DFT results

A pair of Al atoms, each substituting for Cu, in cubic Cu (Fm-3m) (108-site supercell, 4.39 Å apart, on lattice sites 4.37 Å apart, sharing 2 host neighbours) was studied in r²SCAN (remark: this method missed its lab check on indium's pairs in Cu and Ag; may not be converged with the k-mesh), where its Eb (positive if bound) equals -0.001 eV.

one Co atom on free-standing pristine monolayer 1H-WSe2, at 2% biaxial tension was studied in RPBE on r²SCAN+rVV10 geometries (remark: the same calculation in r2SCAN+rVV10 missed its lab check), where its −ΔE_ads at the most stable site, relative to the free atom equals 1.46 eV and its ETS (through-sheet penetration, free atom = 0) equals -0.73 eV.

Within r²SCAN+rVV10, single lead adatom on suspended monolayer PtSe₂ (1T polytype) without defects (remark: this method missed its lab check; may not be converged) is found to have a −ΔE_ads at the most stable site, relative to the free atom of 1.79 eV, an ETS (through-sheet penetration, free atom = 0) of 1.12 eV, a relative energy of the deepest site (zero: Pb atom in its bulk) of 1.31 eV and a transition-state energy for passing through the sheet, relative to bulk Pb of 4.22 eV.

Within RPBE on r²SCAN+rVV10 geometries, free-standing defect-free h-BN monolayer with one Cu adatom, at 2% biaxial tensile strain (remark: the same calculation in r2SCAN+rVV10 missed its lab check) is found to have a −ΔE_ads at the most stable site, relative to the free atom of -0.08 eV and an ETS (through-sheet penetration, free atom = 0) of 6.40 eV.

one K atom on free-standing monolayer graphene with a pore from four removed atoms (one C and its three nearest neighbours) edged by 6 atoms each bearing one H was studied in rev-vdW-DF2 on r²SCAN+rVV10 geometries (remark: the same calculation in r2SCAN+rVV10 missed its lab check), where its −ΔE_ads at the most stable site, relative to the free atom equals 1.83 eV, its ETS (through-sheet penetration, free atom = 0) equals -0.46 eV, its energy of the lowest-energy site referenced to the adatom on the pristine sheet equals -0.58 eV and its energy relative to an adatom on the pristine sheet at the transition state for passing through equals 0.79 eV.

Within HSE06+rVV10 on r²SCAN+rVV10 geometries, single Fe atom on freestanding h-BN monolayer with a 21.8° tilt grain boundary of pentagon-heptagon (5-7) pairs containing B-B bonds (remark: the same calculation in r2SCAN+rVV10 missed its lab check) is found to have a −ΔE_ads at the most stable site, relative to the free atom of 0.61 eV, an ETS (through-sheet penetration, free atom = 0) of 1.76 eV, an energy of the lowest-energy site referenced to the adatom on the pristine sheet of -0.61 eV and an energy relative to an adatom on the pristine sheet at the transition state for passing through of 1.75 eV.

Rh adatom on free-standing graphene with a 21.8° tilt grain boundary of pentagon-heptagon pairs was studied in r²SCAN+rVV10 (remark: this method missed its lab check), where its −ΔE_ads at the most stable site, relative to the free atom equals 1.88 eV, its ETS (through-sheet penetration, free atom = 0) equals 3.54 eV, its relative energy of the deepest site (zero: Rh atom in its bulk) equals 3.91 eV, its transition-state energy for passing through the sheet, relative to bulk Rh equals 9.33 eV, its energy of the lowest-energy site referenced to the adatom on the pristine sheet equals -0.49 eV and its energy relative to an adatom on the pristine sheet at the transition state for passing through equals 4.93 eV.

one Ni atom on free-standing monolayer 1H-WS2 with two neighbouring empty S columns was studied in r²SCAN+rVV10 (remark: this method missed its lab check), where its −ΔE_ads at the most stable site, relative to the free atom equals 4.17 eV, its ETS (through-sheet penetration, free atom = 0) equals -2.30 eV, its relative energy of the deepest site (zero: Ni atom in its bulk) equals 0.67 eV, its transition-state energy for passing through the sheet, relative to bulk Ni equals 2.55 eV, its energy of the lowest-energy site referenced to the adatom on the pristine sheet equals -1.18 eV and its energy relative to an adatom on the pristine sheet at the transition state for passing through equals 0.69 eV.

The Ti-O pair (Ti on Mo's site and interstitial O) in Mo (Im-3m) (108-site supercell, 3.53 Å apart, sharing 2 host neighbours, O beside 6 Mo) was studied in PBEsol on rescaled r²SCAN geometries (remark: not checked against measurements), where its Eb (positive if bound) equals 0.057 eV.

Within HSE06+rVV10 on r²SCAN+rVV10 geometries, free-standing monolayer 1H-MoS₂ with three empty S columns encircling one ring and one adsorbed Ni atom (remark: the same calculation in r2SCAN+rVV10 missed its lab check) is found to have a −ΔE_ads at the most stable site, relative to the free atom of 3.70 eV, an ETS (through-sheet penetration, free atom = 0) of -2.67 eV, an energy of the lowest-energy site referenced to the adatom on the pristine sheet of -1.40 eV and an energy relative to an adatom on the pristine sheet at the transition state for passing through of -0.36 eV.

Mo adatom on a free-standing 1H-MoSe₂ monolayer containing a single top-layer Se vacancy was studied in rev-vdW-DF2 on r²SCAN+rVV10 geometries (remark: the same calculation in r2SCAN+rVV10 missed its lab check), where its −ΔE_ads at the most stable site, relative to the free atom equals 4.31 eV and its energy of the lowest-energy site referenced to the adatom on the pristine sheet equals -3.20 eV.

single Sc atom on freestanding pristine monolayer GaS was studied in RPBE on r²SCAN+rVV10 geometries (remark: the same calculation in r2SCAN+rVV10 missed its lab check; a lower state that displaces an atom of the sheet isn't counted), where its −ΔE_ads at the most stable site, relative to the free atom equals 2.14 eV.

Within r²SCAN, the N-O pair (interstitial N and interstitial O) in CuAl2 (I4/mcm) (θ phase structure, 96-site supercell, 2.65 Å apart, sharing 2 host neighbours, N beside 4 Al, O beside 4 Al) (remark: not checked against measurements) is found to have an Eb (positive if bound) of 0.150 eV.

single cobalt adatom on suspended monolayer HfS₂ (1T polytype) without defects was studied in rev-vdW-DF2 on r²SCAN+rVV10 geometries (remark: the same calculation in r2SCAN+rVV10 missed its lab check), where its −ΔE_ads at the most stable site, relative to the free atom equals 3.98 eV and its ETS (through-sheet penetration, free atom = 0) equals -1.74 eV.

one Zn atom on a free-standing graphene membrane from which one C atom has been removed was studied in rev-vdW-DF2 on r²SCAN+rVV10 geometries (remark: the same calculation in r2SCAN+rVV10 missed its lab check), where its −ΔE_ads at the most stable site, relative to the free atom equals 1.24 eV, its ETS (through-sheet penetration, free atom = 0) equals 0.59 eV, its energy of the lowest-energy site referenced to the adatom on the pristine sheet equals -1.11 eV and its energy relative to an adatom on the pristine sheet at the transition state for passing through equals 0.72 eV.

Within rev-vdW-DF2 on r²SCAN+rVV10 geometries, one K atom on an unsupported 1H-MoS₂ monolayer in which a single Mo is replaced with Re (remark: the same calculation in r2SCAN+rVV10 missed its lab check) is found to have a −ΔE_ads at the most stable site, relative to the free atom of 1.88 eV, an ETS (through-sheet penetration, free atom = 0) of 8.11 eV, an energy of the lowest-energy site referenced to the adatom on the pristine sheet of -0.26 eV and an energy relative to an adatom on the pristine sheet at the transition state for passing through of 9.73 eV.